We ran TASK on Ti on Si's site with added H near the interface of nitrided SiO2 on the polar faces of 4H-SiC (3.1 Å into the 4H-SiC from interface 1, the Si face, (0001), of 4H-SiC against nitrided SiO2) (remark: one site in one model; one charge is only metastable; its depth differs with its charge; not checked against measurements) and found that its thermodynamic transition level ε(-1/-2) relative to the 4H-SiC valence band maximum is 3.01 eV.